First-principles data

## rhombohedral CdBaC2O6 (R-3m)
PBEsol results
computed smallest direct gap: 2.746 eV

## MgScGaO4 (R3m), +1.6% biaxial strain in the (0001) plane
PET-OMAD-S (machine-learned potential) results
energy relative to the unstrained cell: 4.879 meV/atom
mean in-plane stress, positive in tension: 4.246 GPa